formula, system, theory, remark, result
pre-reaction complex of the gas-phase ligand exchange TiH3F + AlH3 → TiH4 + AlH2F, singlet state, ωB97X-D3(BJ), -, "ΔS(298 K, 1 bar) relative to separated reactants -123.2 J/(mol K); internuclear distance R(Ti–Al) of the additional bond between the two reactant fragments 2.75 Å; MBO of the extra Ti–Al bond between the two reactants 0.43; internuclear distance R(H–Al) of the additional bond between the two reactant fragments 1.71 Å; MBO of the extra H–Al bond between the two reactants 0.47; q_Hirshfeld (first reactant fragment) -0.02 e"
reactant complex of the gas-phase abstraction Co(tmeda)Cl2 + OH → Co(CH3N(CH3)CH2CHN(CH3)CH3)Cl2 + H2O, triplet; tmeda: tetramethylethylenediamine, ωB97X-D3(BJ), spin-contaminated, "ΔS(298 K, 1 bar) relative to separated reactants -177.2 J/(mol K); internuclear distance R(Co–O) of the additional bond between the two reactant fragments 1.77 Å; MBO of the extra Co–O bond between the two reactants 1.09; q_Hirshfeld (first reactant fragment) 0.20 e; net spin population (α − β) on the first reactant moiety 1.89"
product complex of the gas-phase ligand exchange Cu(dmap)2 + Al(CH3)3 → Cu(dmap)(CH3) + Al(dmap)(CH3)2, doublet; dmap: 1-dimethylamino-2-propoxide, ωB97X-D3(BJ), -, "ΔS(298 K, 1 bar) relative to separated reactants -200.7 J/(mol K); internuclear distance R(O–Al) of the additional bond between the two reactant fragments 1.83 Å; MBO of the extra O–Al bond between the two reactants 0.61; q_Hirshfeld (first reactant fragment) 0.36 e; net spin population (α − β) on the first reactant moiety 0.77"
pre-reactive complex for the protonolysis reaction Al(CH3)3 + PH3 → Al(CH3)2(PH2) + CH4 in the gas phase, singlet state, ωB97X-D3(BJ), -, "ΔS(298 K, 1 bar) relative to separated reactants -141.0 J/(mol K); q_Hirshfeld (first reactant fragment) -0.28 e"